Computed values

## clean α-Al₂O₃(0001) surface, ordered monolayer of the phosphonic acid C12H11O3P (R-PO(OH)2 → RPO3H* + H*, R = biphenyl-4-yl, H* on a surface anion), areal density 5.11 nm⁻², 2-molecule supercell
BEEF-vdW on rev-vdW-DF2 geometries results
remark: this kind of calculation missed its lab check; such changes were mostly too negative; protons moved, so the layer isn't quite the equation's product; includes a rearrangement of the surface
work function change upon coating (vacuum level shift, no band bending): -0.13 eV

## Ge (Fd-3m), slip by 1/2[1-10] on (111), in the shuffle set, with 10×10²⁰ free holes per cm³
PBEsol on r²SCAN geometries results
remark: not checked against measurements
γ_usf, relaxed parallel as well as perpendicular to the slip plane: 1155 mJ/m²

## α-cristobalite SiO2(101) with 4.9 single silanols per nm², reaction O-SiMe3* + MoO2Cl2 → O-MoO2Cl* + SiMe3Cl (inhibitor's displacement; following O-H* + SiMe3(NMe2) → O-SiMe3* + HNMe2; the grafted Si is bonded to one O of the surface), 1.63 nm² cell
transition-state theory on ωB97M-V//r²SCAN+rVV10 results
remark: not checked against measurements
log10 k_ads→TS (k in s⁻¹) at 300 °C: -6.1
log10 k_ads→TS (k in s⁻¹) at 400 °C: -3.6

## CHCHCHC on the N/Ti-terminated (100) surface of TiN
rev-vdW-DF2 results
remark: this method missed its lab check
ΔE_form (ref. CH₄(g) and H₂(g)): 6.15 eV

## W₅Si₃ (pentatungsten trisilicide) (No. 140), chlorine displaced off-center from the tungsten lattice site, W on Wyckoff site 16k
PBEsol + defect scattering theory results
remark: not checked against measurements; spin-orbit coupling would change it
orientationally averaged specific residual resistivity (dilute limit): 52.6 μΩ cm per at.%

## GaN(0001), with OH on three in four of the top Ga atoms and H2O on the rest, after replacing 8.6 OH per nm² by F, removal of one surface atom as GaF3(g), 1.05 nm² cell
rev-vdW-DF2//r²SCAN+rVV10 results
remark: not checked against measurements; an upper bound; the polar slab has an unscreened field; the starting surface has a lower form
minimum removal energy over the sites sampled, any ligands coming from the surface: 5.72 eV

## post-reactive complex for MoOF₄ + SiH(OSiH₃)₃ → MoH(O)F₃ + SiF(OSiH₃)₃ (gas phase), singlet; second reactant: a molecular model of a hydride; surface modeled: silica
r²SCAN-D4//ωB97X-D3(BJ) results
remark: not checked against measurements
enthalpy change from the free reactants at 298 K: -68.2 kJ mol⁻¹

## In-Ga-Zn oxide (amorphous, 3:1:1 metal atomic ratio), O atom (bonded to 3 In and 1 Zn; 2.85 Å from the defect) at interstitial H (charge -1; as H on metal; nearest metals Ga at 1.7 Å, In at 1.8 Å, Zn at 2.7 Å, In at 3.2 Å and In at 3.3 Å)
r2SCAN results
remark: not checked against measurements; a learned potential made the glass; usually not the lowest form at this charge; without the cell's charged background, about 0.2 eV higher per unit of positive charge; with the core hole its sign may differ
initial-state O 1s core-level binding energy shift relative to the O average in the defect-free film: 0.23 eV
O 1s binding energy shift in the initial-state approximation, relative to the same atom without the defect: -0.28 eV

## HfO₂:Al (Pca2₁, 6.25% cation-site substitution, 1.56% of O sites vacant for charge balance), Hf₃₀Al₂O₆₃ SQS supercell, one configuration, matched to the polar phase's (001) plane at -1% biaxial strain, own lowest-energy orientation
r²SCAN+rVV10 results
average Bader charge of Al: 2.60 e
average Bader charge of Hf: 2.73 e
average Bader charge of O: -1.38 e

## hydroxylated (-111) face of monoclinic-phase HfO₂ bearing 2.3 terminal and 2.3 bridging OH groups per square nanometer, surface Hf atom (bonded to 7 O; 1.8 Å below the adsorbate-free surface's top heavy atom) beside reacted EtCOOH (split into C3H5O2 (on Hf) and H (on O)), θ = 0.76 nm⁻²
r²SCAN on r²SCAN+rVV10 geometries results
remark: other products may be lower
ground-state QTAIM charge of Hf: 2.67 e
Q_Bader of Hf (final state, incl. core-hole charge): 2.81 e

## a-InZnO (In:Zn = 1:1), O atom (bonded to 3 In and 1 Zn; 2.61 Å from the defect) at an O vacancy holding one H (charge +1; as H on metal; the missing O was bonded to 4 In; nearest metals In at 2.1 Å, In at 2.2 Å, In at 2.8 Å, Zn at 3.2 Å and In at 3.2 Å)
HSE06 on r²SCAN geometries results
remark: such values missed their lab check; a learned potential made the glass; includes a lasting rearrangement of the glass
¹⁷O NMR quadrupolar coupling parameter C_Q: 3.46 MHz

## rhombohedral YOF (R-3m), As on F's site, with the pure elements as reservoirs
rev-vdW-DF2 with HSE06 band edges results
remark: not checked against measurements
defect formation energy E^f for a mid-gap Fermi level: 10.28 eV
lowest-formation-energy charge state at midgap: 1 e

## amorphous InGaZnO₄ generated with a cooling rate of 270 K/ps, O atom (bonded to 3 In and 1 Zn at 2.09 to 2.35 Å), defect-free, melt-quenched sample 5
r²SCAN with semicore states results
remark: such values missed their lab check; a learned potential made the glass
¹⁷O NMR quadrupolar coupling parameter C_Q: -3.57 MHz

## Be-for-Hf substitution at the (010)-plane 180° ferroelectric domain wall in o-phase (Pca2_1) Hf₀.₅Zr₀.₅O₂, X2^- mode changes sign across the DW, polar layers unshifted (locally Pbca), [001] layered cation ordering, q = -2, site (0, 0, 0) in the nonpolar reference cell, 1 defect/53 Å² of DW, DW motion by O shifts across the cation plane
r²SCAN+rVV10 results
remark: not checked against measurements
barrier to domain-wall motion in the defect-free reference, same wall area: 0.743 eV

## PtIn₂ (No. 225)
RPBE results
remark: not checked against measurements
areal ballistic conductance for transport normal to the (001) plane: 0.764 ×10¹⁵ S/m²
areal ballistic conductance for transport normal to the (110) plane: 0.733 ×10¹⁵ S/m²
areal ballistic conductance for transport normal to the (111) plane: 0.769 ×10¹⁵ S/m²
orientation-averaged ballistic conductance per unit area: 0.754 ×10¹⁵ S/m²

## gas-phase dissociative ionization e⁻ + HiPr-amd → iPr-amd + H⁺ + 2 e⁻, parent molecule: N,N'-diisopropylacetamidine
ωB97M-V//ωB97X-D3(BJ) results
thermodynamic threshold (T = 0 K): 17.52 eV

## 5-layer stack of WSe2 in AbA CaC AbA CaC AcA stacking, registry given bottom first, anions in caps
HSE06 on r²SCAN+rVV10 geometries results
remark: not checked against measurements
energy of the conduction band bottom at 0.53 of the Γ-to-K line with the top-side vacuum level set to zero: -3.585 eV
CBM weight on layer 1 from the bottom: 6 %
CBM weight on layer 2 from the bottom: 20 %
CBM weight on layer 3 from the bottom: 25 %
CBM weight on layer 4 from the bottom: 33 %
CBM weight on layer 5 from the bottom: 16 %

## SiClF2 adsorbed on Si-terminated PtSi(011) (axes b < a < c)
optB88-vdW//rev-vdW-DF2 results
remark: the same calculation in rev-vdW-DF2 missed its lab check
E_form using HF, SiH₄, HCl and H₂ gases as references: -4.42 eV

## gaseous Zr(OMe)⁺, cation of: methoxozirconium
ωB97M-V//ωB97X-D3(BJ) results
multiplicity of the most stable spin state: 3

## Cu (copper) (No. 225), S interstitial, H₂S and H₂ partial pressures of 1 bar each, compound formation neglected
r²SCAN+rVV10 on rescaled r²SCAN geometries results
remark: not checked against measurements
log₁₀ solubility of S (S/host atomic ratio) at 100 °C: -41.4
log₁₀ solubility of S (S/host atomic ratio) at 400 °C: -24.0
log₁₀ solubility of S (S/host atomic ratio) at 800 °C: -15.8

## the reaction Ru(C6H6)(chd)* + O* → Ru(C6H6)* + cyclo[CH(O)CH2CH2CHCHCH]* on Ru(0001), chd: 1,3-cyclohexadiene
rev-vdW-DF2 results
remark: this method puts whole depositions too far uphill
ΔE_rxn (species adsorbed separately): -1.41 eV

## the gas-phase reaction HfCp2Cl2 + HOSiH2OSiH2OH → Hf(OSiH2OSiH2OH)Cp2Cl + HCl, second reactant: a molecular model of a pair of neighbouring silanols; surface modeled: silica
ωB97X-D3(BJ) results
molar reaction entropy ΔrS at T = 298 K and p = 1 bar: -51.5 J/(mol K)
change in zero-point energy on reaction: -9.1 kJ mol⁻¹

## L12 NbZn3 (Pm-3m), r2SCAN structure
r²SCAN + Boltzmann transport with a constant relaxation time results
remark: this method missed its lab check on Hall coefficients for a constant mean free path; the mean Hall coefficient's sign depends on the scattering that is assumed
ordinary low-field Hall coefficient RH at 295 K (negative for electrons): -2.31 ×10⁻¹⁰ m³/C

## gaseous Ru(C6H6)2⁻, doublet, rearranged, anion of: bis(benzene)ruthenium
ωB97X-D3(BJ) results
remark: the ion is at best metastable
Ru Hirshfeld charge: 0.31 e
Hirshfeld ρs(Ru): 0.41